Sr3Ca4Zn (P4/mmm) was studied in r²SCAN, where its lattice constant a equals 3.936 Å, its lattice constant c equals 21.98 Å, its density equals 2.383 g/cm³, its mean distance to the nearest neighbour equals 3.686 Å and its shortest distance between two atoms equals 3.268 Å.